Q: What does r²SCAN give for a (100) slab of MnGaAl [P42/mmc, #131] (terminated by a half layer of GaAl, with Mn2GaAl beneath)?
A: The average surface stress (f_xx + f_yy)/2 (positive in tension) is -0.5 N/m.

Q: What does r²SCAN give for a (100) slab of L21 Co2TaGa (terminated by 2 Co, with TaGa beneath and, on the other side, TaGa-terminated, with 2 Co beneath)?
A: The avg. surface energy γ_s is 3.01 J/m² and the mean direction-averaged surface stress (tensile positive) is 4.1 N/m.